Computed values

At the PBEsol on HSE06 geometries level, a defect pair of a B vacancy and O on the N site in cubic boron nitride (space group F-43m) (charge -1, spin 1/2, about Cs symmetry, nucleus: N with 3 B at 1.51 to 1.52 Å, with the most spin) shows an isotropic ¹⁴N hyperfine coupling a of 34.0 MHz, an axial ¹⁴N hyperfine coupling b (A∥ = a + 2b) of 23.6 MHz, a quadrupole coupling eQVzz/h of ¹⁴N of 0.69 MHz and a net spin on the atom (in its Voronoi cell) of 0.446 electrons. At the PBEsol on HSE06 geometries level, a defect pair of Li on the Ga site and Ca on the Ga site in wurtzite gallium nitride (space group P6_3mc) (charge -2, spin 1/2, about Cs symmetry, nucleus: N with 4 Ga at 1.93 to 1.97 Å, 2.91 Å from the atom with the most spin, mean of 2 alike) shows an isotropic ¹⁴N hyperfine coupling a of 2.09 MHz, an axial ¹⁴N hyperfine coupling b (A∥ = a + 2b) of 2.04 MHz, a quadrupole coupling eQVzz/h of ¹⁴N of 0.26 MHz and a net spin on the atom (in its Voronoi cell) of 0.037 electrons. At the HSE06 level, Ge on Y's site next to N on O's site in cubic Y2O3 (space group Ia-3) (charge -1, spin 1/2, on the Y site with 6 O at a mean 2.28 Å, about C1 symmetry, nucleus: N with 1 Ge at 1.82 Å and 3 Y at 2.30 to 2.41 Å, part of the defect, 1.82 Å from the atom with the most spin) (remark: this charge is never the stable one) shows an isotropic ¹⁴N hyperfine coupling a of 24.2 MHz, an axial ¹⁴N hyperfine coupling b (A∥ = a + 2b) of 8.31 MHz, a quadrupole coupling eQVzz/h of ¹⁴N of 2.21 MHz, a field-gradient asymmetry η of 0.51, a net spin on the atom (in its Voronoi cell) of 0.159 electrons and a net s spin on the atom (in its PAW sphere) of 0.010 electrons. According to PBEsol on HSE06 geometries, Pd on the Si site in beta-silicon nitride (space group P6_3/m) (charge -3, spin 1/2, about C1 symmetry, nucleus: N with 3 Si at 1.72 to 1.80 Å, 3.03 Å from the atom with the most spin) has an isotropic ¹⁴N hyperfine coupling a of 5.44 MHz, an axial ¹⁴N hyperfine coupling b (A∥ = a + 2b) of 0.49 MHz, a quadrupole coupling eQVzz/h of ¹⁴N of -2.06 MHz and a net spin on the atom (in its Voronoi cell) of 0.011 electrons. At the DD-PBE0 on HSE06 geometries level, a defect pair of S on the O site and N on the O site in monoclinic hafnium oxide (charge 0, spin 1/2, on the O site with 4 Hf at a mean 2.20 Å and the O site with 3 Hf at a mean 2.08 Å, about C1 symmetry, nucleus: N with 4 Hf at 2.14 to 2.33 Å, part of the defect and with the most spin) (remark: this charge is never the stable one) shows an isotropic ¹⁴N hyperfine coupling a of 32.1 MHz, an axial ¹⁴N hyperfine coupling b (A∥ = a + 2b) of 21.7 MHz, a quadrupole coupling eQVzz/h of ¹⁴N of 3.68 MHz and a net spin on the atom (in its Voronoi cell) of 0.444 electrons. According to r²SCAN on HSE06 geometries, a defect pair of antisite O on the N sublattice and B on the Si site in orthorhombic disilicon dinitride oxide (space group Cmc2_1) (charge +1, spin 1/2, about C1 symmetry, nucleus: N with 3 Si at 1.70 to 1.75 Å, 2.72 Å from the atom with the most spin) (remark: in a test radical the isotropic part was over 25% off the all-electron value) has an isotropic ¹⁴N hyperfine coupling a of 6.30 MHz and an axial ¹⁴N hyperfine coupling b (A∥ = a + 2b) of 3.44 MHz. At the PBEsol on HSE06 geometries level, Ti on the Al site in wurtzite aluminum nitride (charge 0, spin 1/2, about Cs symmetry, nucleus: N with 3 Al at 1.87 to 1.88 Å and 1 Ti at 2.06 Å, 2.06 Å from the atom with the most spin) shows an isotropic ¹⁴N hyperfine coupling a of -3.47 MHz, an axial ¹⁴N hyperfine coupling b (A∥ = a + 2b) of 1.20 MHz, a quadrupole coupling eQVzz/h of ¹⁴N of 0.35 MHz and a net spin on the atom (in its Voronoi cell) of 0.033 electrons. According to DD-PBE0 on HSE06 geometries, a defect pair of N at an interstitial site and Ti on the Si site in 4H-silicon carbide (4H polytype, charge 0, spin 1/2, on the quasi-cubic site of Si, about Cs symmetry, nucleus: N with 1 C at 1.34 Å, 1 Si at 1.67 Å and 1 Ti at 1.92 Å, part of the defect and with the most spin) has an isotropic ¹⁴N hyperfine coupling a of 16.8 MHz, an axial ¹⁴N hyperfine coupling b (A∥ = a + 2b) of 25.5 MHz and a net spin on the atom (in its Voronoi cell) of 0.466 electrons. At the r²SCAN on HSE06 geometries level, a defect pair of N on the O site and N on the O site in monoclinic zirconia (space group P2_1/c) (charge +2, spin 1, on the O site with 3 Zr at a mean 2.09 Å and the O site with 3 Zr at a mean 2.09 Å, about C1 symmetry, nucleus: N with 1 N at 1.26 Å and 2 Zr at 2.23 to 2.28 Å, part of the defect and with the most spin) (remark: the ground state is unsure; in a test radical the isotropic part was over 25% off the all-electron value) shows an isotropic ¹⁴N hyperfine coupling a of 22.6 MHz and an axial ¹⁴N hyperfine coupling b (A∥ = a + 2b) of -11.1 MHz. At the PBEsol on HSE06 geometries level, a defect pair of N on the O site and In on the Zn site in zincite (zinc oxide) (charge +1, spin 1/2, about C1 symmetry, nucleus: N with 3 Zn at 1.98 to 2.12 Å and 1 In at 2.07 Å, part of the defect and with the most spin) shows an isotropic ¹⁴N hyperfine coupling a of 11.5 MHz, an axial ¹⁴N hyperfine coupling b (A∥ = a + 2b) of 19.3 MHz, a quadrupole coupling eQVzz/h of ¹⁴N of 2.82 MHz and a net spin on the atom (in its Voronoi cell) of 0.425 electrons. According to r²SCAN on HSE06 geometries, a defect pair of N on the O site and B on the Mg site in cubic magnesium oxide (space group Fm-3m) (charge +1, spin 1/2, about Cs symmetry, nucleus: N with 1 B at 1.44 Å and 5 Mg at 2.23 to 2.50 Å, part of the defect and with the most spin) (remark: this charge is never the stable one; in a test radical the isotropic part was over 25% off the all-electron value) has an isotropic ¹⁴N hyperfine coupling a of 39.8 MHz and an axial ¹⁴N hyperfine coupling b (A∥ = a + 2b) of 34.7 MHz. According to HSE06, a defect pair of N on the O site and F on the O site in rutile tin dioxide (charge +1, spin 1/2, about C2v symmetry, nucleus: N with 3 Sn at 2.09 to 2.15 Å, part of the defect and with the most spin) has an isotropic ¹⁴N hyperfine coupling a of 32.4 MHz, an axial ¹⁴N hyperfine coupling b (A∥ = a + 2b) of 41.8 MHz, a quadrupole coupling eQVzz/h of ¹⁴N of 4.02 MHz, a field-gradient asymmetry η of 0.05, a net spin on the atom (in its Voronoi cell) of 0.938 electrons and a net s spin on the atom (in its PAW sphere) of 0.023 electrons.